Simulation summary

Ni at an interstitial site in 4H-carborundum (space group P63mc) (total magnetization (μB): 2 for q = +2, 1 for q = +1, metastable minimum for q = +1) was studied in r²SCAN (remark: such values missed their lab check), where its reorganisation energy λ for q = +2, starting at the q = +1 equilibrium geometry equals 0.57 eV, its dimensionless Huang–Rhys coupling constant S for the defect relaxing in charge state +2 from its charge +1 geometry equals 19, its effective harmonic phonon energy of the q = +2 potential energy curve in the +2/+1 configuration coordinate diagram equals 27 meV, its reorganisation energy λ for q = +1, starting at the q = +2 equilibrium geometry equals 0.48 eV, its dimensionless Huang–Rhys coupling constant S for the defect relaxing in charge state +1 from its charge +2 geometry equals 21 and its effective harmonic phonon energy of the q = +1 potential energy curve in the +2/+1 configuration coordinate diagram equals 20 meV. Mo at an interstitial site in monoclinic hafnium dioxide (N↑ − N↓ equivalent to 1 μB at q = -1 and 0 μB at q = -2) was studied in HSE (remark: such values missed their lab check), where its reorganisation energy λ for q = -1, starting at the q = -2 equilibrium geometry equals 0.92 eV, its dimensionless Huang–Rhys coupling constant S for the defect relaxing in charge state -1 from its charge -2 geometry equals 37, its effective harmonic phonon energy of the q = -1 potential energy curve in the -1/-2 configuration coordinate diagram equals 19 meV, its reorganisation energy λ for q = -2, starting at the q = -1 equilibrium geometry equals 0.82 eV, its dimensionless Huang–Rhys coupling constant S for the defect relaxing in charge state -2 from its charge -1 geometry equals 33 and its effective harmonic phonon energy of the q = -2 potential energy curve in the -1/-2 configuration coordinate diagram equals 18 meV. Within DD-r2SCAN, Ir at an interstitial site in alpha-aluminium oxide (total magnetization (μB): 1 for q = 0, 0 for q = -1, metastable minimum for q = 0) (remark: one charge is never the lowest (negative U); such values missed their lab check) is found to have a reorganisation energy λ for q = 0, starting at the q = -1 equilibrium geometry of 1.96 eV, a dimensionless Huang–Rhys coupling constant S for the defect relaxing in charge state 0 from its charge -1 geometry of 76, an effective harmonic phonon energy of the q = 0 potential energy curve in the 0/-1 configuration coordinate diagram of 22 meV, a reorganisation energy λ for q = -1, starting at the q = 0 equilibrium geometry of 1.65 eV, a dimensionless Huang–Rhys coupling constant S for the defect relaxing in charge state -1 from its charge 0 geometry of 57 and an effective harmonic phonon energy of the q = -1 potential energy curve in the 0/-1 configuration coordinate diagram of 24 meV. B on Ge's site next to a vacancy of Si in zinc-blende SiGe (space group F-43m) (an ordered alloy, net spin 1 μB at charge 0 and 2 μB at charge -1) was studied in HISS (remark: the spin is unsure; such values missed their lab check), where its reorganisation energy λ for q = 0, starting at the q = -1 equilibrium geometry equals 0.12 eV, its dimensionless Huang–Rhys coupling constant S for the defect relaxing in charge state 0 from its charge -1 geometry equals 12, its effective harmonic phonon energy of the q = 0 potential energy curve in the 0/-1 configuration coordinate diagram equals 11 meV, its reorganisation energy λ for q = -1, starting at the q = 0 equilibrium geometry equals 0.17 eV, its dimensionless Huang–Rhys coupling constant S for the defect relaxing in charge state -1 from its charge 0 geometry equals 15 and its effective harmonic phonon energy of the q = -1 potential energy curve in the 0/-1 configuration coordinate diagram equals 12 meV. Within HSE, a N vacancy paired with a substitutional Sc impurity at the Ga site in wurtzite gallium(III) nitride (total magnetization (μB): 0 for q = +3, 1 for q = +2, metastable minimum for q = +2) (remark: the pair isn't bound at some charges; such values missed their lab check) is found to have a reorganisation energy λ for q = +3, starting at the q = +2 equilibrium geometry of 0.96 eV and a reorganisation energy λ for q = +2, starting at the q = +3 equilibrium geometry of 1.07 eV. Within r²SCAN, a substitutional Cu impurity at the Si site in quartz (silicon dioxide) (space group P3221) (N↑ − N↓ equivalent to 3 μB at q = 0 and 2 μB at q = -1) (remark: such values missed their lab check) is found to have a reorganisation energy λ for q = 0, starting at the q = -1 equilibrium geometry of 0.80 eV, a dimensionless Huang–Rhys coupling constant S for the defect relaxing in charge state 0 from its charge -1 geometry of 24, an effective harmonic phonon energy of the q = 0 potential energy curve in the 0/-1 configuration coordinate diagram of 22 meV, a reorganisation energy λ for q = -1, starting at the q = 0 equilibrium geometry of 0.90 eV, a dimensionless Huang–Rhys coupling constant S for the defect relaxing in charge state -1 from its charge 0 geometry of 26 and an effective harmonic phonon energy of the q = -1 potential energy curve in the 0/-1 configuration coordinate diagram of 25 meV. H at an interstitial site paired with a substitutional W impurity at the In site in indium gallium zinc oxide (InGaZnO4) (space group P2/m) (ordered-cation cell, In site, coordination number 6 (O), d_avg = 2.19 Å, M = 1 μB (q = +3), M = 2 μB (q = +2)) was studied in HSE (remark: the pair isn't bound at some charges; such values missed their lab check), where its reorganisation energy λ for q = +3, starting at the q = +2 equilibrium geometry equals 0.91 eV, its dimensionless Huang–Rhys coupling constant S for the defect relaxing in charge state +3 from its charge +2 geometry equals 20, its effective harmonic phonon energy of the q = +3 potential energy curve in the +3/+2 configuration coordinate diagram equals 40 meV, its effective harmonic phonon energy of the q = +2 potential energy curve in the +3/+2 configuration coordinate diagram equals 38 meV and its emission FWHM at 0 K for hole capture in charge state +2 equals 0.48 eV. Within DD-r2SCAN, a substitutional Bi impurity at the Si site in β-trisilicon tetranitride (N↑ − N↓ equivalent to 1 μB at q = -2 and 0 μB at q = -3) (remark: it has rearranged away from the named sites; such values missed their lab check) is found to have a reorganisation energy λ for q = -2, starting at the q = -3 equilibrium geometry of 1.50 eV and a reorganisation energy λ for q = -3, starting at the q = -2 equilibrium geometry of 0.95 eV. Within HSE, N on O's site in beta-Ga2O3 (space group C2/m) (on the O site with 3 Ga neighbours at a mean 1.87 Å, net spin 0 μB at charge +1 and 1 μB at charge 0) (remark: a lower electronic state was found; from an extrapolated curve; such values missed their lab check) is found to have a reorganisation energy λ for q = 0, starting at the q = +1 equilibrium geometry of 4.07 eV and a dimensionless Huang–Rhys coupling constant S for the defect relaxing in charge state 0 from its charge +1 geometry of 120. Within HISS, substitutional Se in germanium-I (N↑ − N↓ equivalent to 1 μB at q = +1 and 0 μB at q = 0) (remark: such values missed their lab check) is found to have a reorganisation energy λ for q = +1, starting at the q = 0 equilibrium geometry of 0.02 eV, a dimensionless Huang–Rhys coupling constant S for the defect relaxing in charge state +1 from its charge 0 geometry of 0.68, an effective harmonic phonon energy of the q = +1 potential energy curve in the +1/0 configuration coordinate diagram of 22 meV, a reorganisation energy λ for q = 0, starting at the q = +1 equilibrium geometry of 0.01 eV, a dimensionless Huang–Rhys coupling constant S for the defect relaxing in charge state 0 from its charge +1 geometry of 0.66 and an effective harmonic phonon energy of the q = 0 potential energy curve in the +1/0 configuration coordinate diagram of 21 meV. Mg on Si's site in diamond cubic Si (space group Fd-3m) (net spin 2 μB at charge 0 and 1 μB at charge -1) was studied in DD-r2SCAN (remark: the spin is unsure; such values missed their lab check), where its reorganisation energy λ for q = 0, starting at the q = -1 equilibrium geometry equals 0.10 eV, its dimensionless Huang–Rhys coupling constant S for the defect relaxing in charge state 0 from its charge -1 geometry equals 5.1, its effective harmonic phonon energy of the q = 0 potential energy curve in the 0/-1 configuration coordinate diagram equals 20 meV, its reorganisation energy λ for q = -1, starting at the q = 0 equilibrium geometry equals 0.14 eV, its dimensionless Huang–Rhys coupling constant S for the defect relaxing in charge state -1 from its charge 0 geometry equals 5.1 and its effective harmonic phonon energy of the q = -1 potential energy curve in the 0/-1 configuration coordinate diagram equals 27 meV. Within HISS, H at an interstitial site in zinc blende indium(III) phosphide (space group F-43m) (total magnetization (μB): 1 for q = 0, 0 for q = -1, metastable minimum for q = 0) (remark: one charge is never the lowest (negative U); such values missed their lab check) is found to have a reorganisation energy λ for q = 0, starting at the q = -1 equilibrium geometry of 0.53 eV, a dimensionless Huang–Rhys coupling constant S for the defect relaxing in charge state 0 from its charge -1 geometry of 40, an effective harmonic phonon energy of the q = 0 potential energy curve in the 0/-1 configuration coordinate diagram of 13 meV, a reorganisation energy λ for q = -1, starting at the q = 0 equilibrium geometry of 0.54 eV, a dimensionless Huang–Rhys coupling constant S for the defect relaxing in charge state -1 from its charge 0 geometry of 34 and an effective harmonic phonon energy of the q = -1 potential energy curve in the 0/-1 configuration coordinate diagram of 15 meV. A substitutional Ru impurity at the Zr site in monoclinic zirconium oxide (N↑ − N↓ equivalent to 2 μB at q = 0 and 1 μB at q = -1) was studied in r²SCAN (remark: such values missed their lab check), where its reorganisation energy λ for q = 0, starting at the q = -1 equilibrium geometry equals 0.74 eV, its dimensionless Huang–Rhys coupling constant S for the defect relaxing in charge state 0 from its charge -1 geometry equals 13, its effective harmonic phonon energy of the q = 0 potential energy curve in the 0/-1 configuration coordinate diagram equals 50 meV, its reorganisation energy λ for q = -1, starting at the q = 0 equilibrium geometry equals 0.75 eV, its dimensionless Huang–Rhys coupling constant S for the defect relaxing in charge state -1 from its charge 0 geometry equals 13 and its effective harmonic phonon energy of the q = -1 potential energy curve in the 0/-1 configuration coordinate diagram equals 50 meV. Within DD-r2SCAN, substitutional Os in cubic diamond (carbon) (N↑ − N↓ equivalent to 0 μB at q = 0 and 1 μB at q = -1) (remark: such values missed their lab check) is found to have a reorganisation energy λ for q = 0, starting at the q = -1 equilibrium geometry of 0.34 eV, a dimensionless Huang–Rhys coupling constant S for the defect relaxing in charge state 0 from its charge -1 geometry of 12, an effective harmonic phonon energy of the q = 0 potential energy curve in the 0/-1 configuration coordinate diagram of 29 meV, a reorganisation energy λ for q = -1, starting at the q = 0 equilibrium geometry of 0.24 eV, a dimensionless Huang–Rhys coupling constant S for the defect relaxing in charge state -1 from its charge 0 geometry of 10 and an effective harmonic phonon energy of the q = -1 potential energy curve in the 0/-1 configuration coordinate diagram of 24 meV.